First-principles data

Calculations on PbLa2I2 (R-3m) (biaxial ε∥ = +0.5%, (001) plane) with rev-vdW-DF2 yield an energy difference ΔE with respect to the unstrained lattice of 0.306 meV/atom and a mean in-plane normal stress in the tension-positive convention of 0.257 GPa.

With DFT (r2SCAN), we obtain for Y5Nb2O12 (C2/m) (+2% biaxial strain in the (001) plane, other dimensions held) (remark: doubtful: two programs disagree under PBEsol) an energy difference ΔE with respect to the unstrained lattice of 11.77 meV/atom.

With SevenNet-0 (machine-learned potential), we obtain for NbTaZr (P3m1) (biaxially strained by -3.6% in the (0001) plane, cell otherwise fixed) an energy difference ΔE with respect to the unstrained lattice of 52.01 meV/atom and a mean in-plane normal stress in the tension-positive convention of -12.86 GPa.

With PET-OMAD-S (machine-learned potential), we obtain for scheelite-type BaWO4 (I41/a) (-3.6% uniaxial strain along [001]) an energy difference ΔE with respect to the unstrained lattice of 3.892 meV/atom and a σ_uniaxial (tensile > 0) of -2.064 GPa.

Calculations on Pd4Si (P4/nmm) (applied [100]–[001] shear of +1.2%) with PET-MAD-S 1.6 (machine-learned potential) yield an energy difference ΔE with respect to the unstrained lattice of 0.324 meV/atom and a τ of 0.586 GPa.

With DFT (PBEsol), we obtain for ZrIrCo4 (F-43m) (+0.5% uniaxial strain along [001]) an energy difference ΔE with respect to the unstrained lattice of 0.217 meV/atom and a σ_uniaxial (tensile > 0) of 1.151 GPa.

Calculations on Heusler TiCo2Al (Fm-3m) (+3% uniaxial strain along [001], other dimensions held) with EAM (force field) yield an energy difference ΔE with respect to the unstrained lattice of 3.400 meV/atom and a σ_uniaxial (tensile > 0) of 2.422 GPa.

With DFT (r2SCAN), we obtain for beta-magnesium pyrovanadate (biaxial ε∥ = -3%, (001) plane) an energy difference ΔE with respect to the unstrained lattice of 12.96 meV/atom and a mean in-plane normal stress in the tension-positive convention of -5.748 GPa.

With PET-OMat-S (machine-learned potential), we obtain for hcp nickel (ε_[0001] = -1.5%, uniaxial) an energy difference ΔE with respect to the unstrained lattice of 2.280 meV/atom and a σ_uniaxial (tensile > 0) of -4.497 GPa.

With PET-MAD-S 1.6 (machine-learned potential), we obtain for LaAgRb2Cl6 (Fm-3m) (biaxial ε∥ = +1.5%, (110) plane) an energy difference ΔE with respect to the unstrained lattice of 0.727 meV/atom and a mean in-plane normal stress in the tension-positive convention of 0.287 GPa.

Calculations on Cd6S2SeTe3 (P3m1) (biaxial ε∥ = -2.4%, (10-10) plane) with DFT (PBEsol) yield an energy difference ΔE with respect to the unstrained lattice of 7.715 meV/atom and a mean in-plane normal stress in the tension-positive convention of -1.661 GPa.

Calculations on Ga2Cu2ZrHf (P-6m2) (ε_[0001] = +1%, uniaxial) with MACE-MPA-0 (machine-learned potential) yield an energy difference ΔE with respect to the unstrained lattice of 0.502 meV/atom and a σ_uniaxial (tensile > 0) of 0.985 GPa.